Simulation summary

formula, space group, system, method, remark, result
monoclinic YAl3N4, #8, "Zn_Y defect, chemically ordered alloy", hybrid DFT (HSE06), a charge may not be stable; not checked against measurements, FWHM at 300 K of the luminescence from electron capture by a centre of charge 0 0.58 eV
wurtzite GaN, P63mc, interstitial Mo, DD-RSH-CAM, a lower state may be missing; this method missed its lab check on levels, PL band width W(300 K) for hole capture by the +2 state 0.56 eV
cubic diamond (carbon), -, N_C defect, hybrid DFT (HSE06), this method missed its lab check on levels, PL band width W(300 K) for hole capture by the 0 state 0.78 eV
rutile magnesium difluoride, -, Ge_Mg defect, DD-RSH-CAM, -, PL band width W(300 K) for hole capture by the -1 state 0.90 eV